Computed values

When Tl$_{2}$PbCeI$_{8}$ (P2/m) is calculated with r²SCAN+rVV10, the avg. Bader vol. (Tl) is 32.9 Å^3, the avg. Bader vol. (Pb) is 27.1 Å^3, the avg. Bader vol. (Ce) is 20.6 Å^3 and the avg. Bader vol. (I) is 52.4 Å^3.
We ran r²SCAN+rVV10 on C$_{10}$H$_{12}$IN$_{5}$O$_{3}$ (P2$_{1}$) and found that its H–O nearest-neighbor distance is 0.98 Å, its H–N nearest-neighbor distance is 1.01 Å, its C–H nearest-neighbor distance is 1.09 Å, its C–N nearest-neighbor distance is 1.32 Å, its minimum C–C interatomic distance is 1.40 Å and its C–O nearest-neighbor distance is 1.41 Å.
When CaMnSb2 (P4/nmm) is calculated with r²SCAN+rVV10, the Bader partial charge averaged over Ca sites is 1.41 e, the Bader partial charge averaged over Mn sites is 0.59 e and the Bader partial charge averaged over Sb sites is -1.00 e.
When ZrPd$_{2}$Au$_{2}$ (C2/m) is calculated with r²SCAN, the principal component of the electric field gradient at the zirconium site is -1.92 ×10²¹ V/m², the zirconium electric field gradient (EFG) asymmetry parameter is 0.55, the magnitude of e²qQ/h at the Zr site is 8.15 MHz and the Zr NQR frequency ν$_{NQR}$ (highest line) is 2.32 MHz.
When NaLiY$_{2}$Cl$_{8}$ (Cmmm) is calculated with r²SCAN+rVV10, the number of 4d electrons per yttrium atom in filled states is 1.6, the number of 3p electrons per chlorine atom in filled states is 5.5 and the centre of gravity of the occupied Cl 3p states with respect to the top of the valence band is -1.44 eV.
When MgV$_{2}$Rh$_{9}$ (P4/mmm) is calculated with r²SCAN, the Bader partial charge averaged over Mg sites is 1.61 e, the Bader partial charge averaged over V sites is 1.31 e and the Bader partial charge averaged over Rh sites is -0.47 e.
We ran r²SCAN on CrIrAl$_{5}$ (P4/mmm) and found that its partial DOS of Cr 3d states at E$_{F}$ per eV and Cr atom is 0.80, its partial DOS of Ir 5d states at E$_{F}$ per eV and Ir atom is 0.41 and its partial DOS of Al 3p states at E$_{F}$ per eV and Al atom is 0.20.
When Zr$_{2}$Nb$_{4}$Ga$_{3}$C$_{3}$ (C2/c) is calculated with r²SCAN, the Nb–C nearest-neighbor distance is 2.17 Å, the Zr–C nearest-neighbor distance is 2.31 Å and the Nb–Ga nearest-neighbor distance is 2.82 Å.
We ran r²SCAN+U on NiCoPuO6 (P-31c) and found that its formation energy from the elements is -1.65 eV per atom.
We ran r²SCAN on MgPtIn4 (Cmcm) and found that its real permittivity ε′ at 633 nm is -16 and its Im(ε) at 633 nm is 32.
When MnV$_{2}$(PO$_{4}$)$_{3}$ (C2/c) is calculated with r²SCAN+U, the partial DOS of Mn 3d states at E$_{F}$ per eV and Mn atom is 0.007, the partial DOS of V 3d states at E$_{F}$ per eV and V atom is 1.04, the partial DOS of P 3p states at E$_{F}$ per eV and P atom is 0.008 and the partial DOS of O 2p states at E$_{F}$ per eV and O atom is 0.058.
When TiCo$_{6}$Al (P4/mmm) is calculated with r²SCAN, the volume-specific absorption cross-section σ$_{abs}$/V of a small sphere in H₂O (400–700 nm) is 12 μm²/μm³ and the volume-specific absorption cross-section σ$_{abs}$/V of a small sphere in H₂O (700–1350 nm) is 3.4 μm²/μm³.
We ran r²SCAN on C13H19NO4S (P21) and found that its r²SCAN bandgap excluding SOC is 3.60 eV.
We ran r²SCAN on Mg$_{14}$CdZnO$_{16}$ (P4/mmm) and found that its Mg–O nearest-neighbor distance is 2.00 Å, its Cd–O nearest-neighbor distance is 2.13 Å and its Zn–O nearest-neighbor distance is 2.13 Å.
When Hf$_{2}$AlSi$_{3}$ (Amm2) is calculated with r²SCAN, the real permittivity ε′ at 633 nm is 9.3 and the Im(ε) at 633 nm is 20.
We ran r²SCAN on SrIr$_{4}$In$_{2}$Ge$_{4}$ (I$\bar{4}$2m) and found that its avg. Bader vol. (Sr) is 18.1 Å^3, its avg. Bader vol. (Ir) is 21.9 Å^3, its avg. Bader vol. (In) is 19.3 Å^3 and its avg. Bader vol. (Ge) is 16.8 Å^3.